DFT results

1. η-W3Co3N: DFT-r2SCAN V_zz(W) 14.0 ×10²¹ V/m², η of the EFG at W 0.45, V_zz(N) -0.55 ×10²¹ V/m², η of the EFG at N 0.00, magnitude of C_Q(N) 0.273 MHz, N NQR frequency ν_NQR (highest line) 0.205 MHz
2. monoclinic B2 Ba2 Pb1 S6 in C2/m: r²SCAN+rVV10 calculated minimum vertical band gap in the presence of SOC 2.14 eV
3. Cs2TlZrOF5 in I4mm: DFT-r2SCAN heat of formation -3.15 eV/atom
4. rhombohedral Ag3 Pt1 in R-3m: DFT-r2SCAN V/N 16.5 Å³/atom
5. rhombohedral CmH2Br in R-3m: r²SCAN+rVV10 shifted to the HSE06 gap refractive index for 589 nm light polarised normal to the c axis 2.40, c-axis refractive index at 589 nm 2.26
6. C18H24K2O8S2 in P-1: r²SCAN+rVV10 Pugh's ratio B/G 2.13, speed of longitudinal sound waves 4.16 km s⁻¹, shear sound velocity 2.24 km s⁻¹, average sound speed v_avg 2.50 km s⁻¹, characteristic Debye temperature Θ 349 K, minimal lattice thermal conductivity (k_min) 1.1 W/(m·K)
7. triclinic C9H14Br5Cu2N in P-1: r²SCAN+rVV10 second-order elastic constant C45 -1.0 GPa, second-order elastic constant C46 -1.7 GPa, second-order elastic constant C56 2.2 GPa
8. YPt4In6 in I-42m: DFT-r2SCAN plasma frequency ω_p 2.89 eV, RMS Fermi velocity 6.30 ×10⁵ m/s, ρ_0 × λ 38.0 ×10⁻¹⁶ Ω m², ω_p,min 2.58 eV, plasma frequency along the direction where it is highest 3.04 eV, ρ × λ (best axis) 34.9 ×10⁻¹⁶ Ω m²